Calculated properties

## Ba3Be2Si2O9 [C2, monoclinic]
PBEsol, Reuss's bound at 300 K results
B_R (300 K, PBEsol): 71 GPa